Gd8Fe7O24 (P-1, no. 2); DFT (r2SCAN); rigidity modulus: 70 GPa; modulus of elasticity: 184 GPa
Ta4NbRe5 (Pm, no. 6); DFT (r2SCAN); rigidity modulus: 113 GPa; modulus of elasticity: 300 GPa